With r2SCAN meta-GGA, we obtain for the Al₄C₂SeS(112) surface (space group No. 82) a γ_surf of 1.4 J/m^2.
Calculations on ZnCo3Fe8O16 (space group P-4m2) with r2SCAN+U yield a calculated electronic band gap of 1.0 eV.
With r2SCAN+rVV10, we obtain for Hg₃Tl₂S₄ (space group No. 15) a bulk modulus K of 28 GPa.
With r2SCAN meta-GGA, we obtain for double perovskite barium indium niobate a density of 6.70 g/cm³, a formation energy with respect to competing phases of -61 meV per atom and an atomisation energy per atom of 5.90 eV per atom.
Experiment gives SrTe (Fm-3m) a bulk modulus of 40 GPa. With r2SCAN meta-GGA, we obtain for rock-salt strontium telluride a bulk modulus K of 35 GPa.
With r2SCAN meta-GGA, we obtain for the CoTa₄C₂(0001) surface (space group No. 164) (slab: large) a r2SCAN-calculated oxygen adsorption energy ΔE_O of -2.70 eV.
With HSE06 hybrid DFT, we obtain for AgCuCdSnSe4 (space group I-4) a calculated smallest direct band-gap energy E_g,dir of 0.60 eV and a calculated band gap with SOC of 0.50 eV.
With r2SCAN meta-GGA, we obtain for CuGeAsS (space group No. 25) a density of 4.98 g/cm³, an atomisation energy per atom of 3.55 eV per atom and a DOS(E_F) of 0.198 per eV per atom.
With r2SCAN meta-GGA, we obtain for Al₂Cu₂Te₃Se (space group No. 5) a heat of formation of -0.5 eV per atom.
With r2SCAN meta-GGA, we obtain for the beryllium aluminate(100) surface (space group No. 62) a γ_surf of 2.2 J/m^2.
Calculations on ordered CdTe₀.₂Se₀.₈ (space group No. 156) with r2SCANh yield a heat of formation of -0.8 eV per atom.
With HSE06 hybrid DFT, we obtain for SnGa₄Sb₂Se (space group No. 121) a calculated smallest direct band-gap energy E_g,dir of 0.57 eV and a calculated band gap with SOC of 0.43 eV.
Calculations on the P₄O₃S₆(001) surface (space group No. 11) with r2SCAN+rVV10 yield an ionization potential of 7.0 eV.
Calculations on Mo2O(PO4)2 (space group Pnma) with r2SCAN+U yield a shear modulus of elasticity of 38 GPa and a modulus of elasticity in tension of 97 GPa.
With r2SCAN+rVV10, we obtain for PbZr₃C (space group No. 221) a calculated electronic band gap of 0.0 eV.
Calculations on CdBaO₂ (space group No. 62) with G0W0@r2SCAN, before the exciton yield a calculated G₀W₀ quasiparticle gap (excitonic effects neglected) of 2.47 eV.
Calculations on the GaZr(010) surface (space group No. 63) with r2SCAN meta-GGA yield a γ_surf of 1.5 J/m^2.
Calculations on Bi₂Ti (space group No. 140) with r2SCAN meta-GGA yield a net spin moment of 0.0 μ_B/atom.
Calculations on Pd₁₃S₂ (space group No. 2) with r2SCAN meta-GGA yield a density of 10.42 g/cm³, a formation energy with respect to competing phases of 41 meV per atom, an atomisation energy per atom of 4.05 eV per atom and a DOS(E_F) of 0.57 per eV per atom.
With DD-RSH-CAM, we obtain for calcium orthogermanate (space group No. 74) a calculated DD-RSH-CAM band gap of 6.78 eV.
With r2SCAN+rVV10, we obtain for the (201) surface of RuTe2 (space group Pa-3) a γ_surf of 1.4 J/m^2.
Calculations on MoSnO₄ (space group No. 109) with r2SCAN meta-GGA yield an average volume per atom of 12 Å³/atom.
Calculations on the MgBi₂Ba₃O₉(011̄1) surface (space group No. 164) with r2SCAN+rVV10 yield a γ_surf of 1.2 J/m^2.
With r2SCAN meta-GGA, we obtain for GaInAg₂SeS₃ (space group No. 1) an average volume per atom of 24 Å³/atom.
With r2SCAN meta-GGA, we obtain for Mg₆Ba₂Ge₃ (space group No. 189) an average volume per atom of 26 Å³/atom.
Calculations on FeMnY₂O₆ (space group No. 14) with r2SCAN meta-GGA (remark: the magnetic order is undecided) yield a maximum local magnetic moment of 3.76 μ_B, a μ_0M_s of 0.10 T and an energy of the lowest non-ferromagnetic order relative to the ferromagnetic state of -134 meV per magnetic atom.
With r2SCAN+rVV10, we obtain for Sn₃InCa₃ (space group No. 12) a net spin moment of 0.0 μ_B/atom.
Calculations on MoZr₁₅O₃₂ (space group No. 1) with r2SCAN meta-GGA yield a density of 6.08 g/cm³, a formation energy with respect to competing phases of 29 meV per atom and an atomisation energy per atom of 7.40 eV per atom.
With HSE06 hybrid DFT, we obtain for Pb₂K₂Ge₂O₇ (space group No. 147) a heat of formation of -1.6 eV per atom.
With r2SCAN meta-GGA, we obtain for the SnAg₂Te₂S(201) surface (space group No. 36) (remark: perhaps lowered by a distortion) a γ_surf of 0.3 J/m^2.
With HSE06 hybrid DFT, we obtain for MoTiN₂ (space group No. 194) a calculated electronic band gap of 0.0 eV.
With the study of adsorption in HSE06+D4 (starting from r2SCAN's structures), we obtain for the Nb₁₀Ge₇(0001) surface (space group No. 162) a HSE06+D4 adsorption energy of hydrogen of -1.19 eV, a HSE06+D4 adsorption energy of nitrogen of -2.60 eV and a HSE06+D4 adsorption energy difference (H minus N) of 1.41 eV.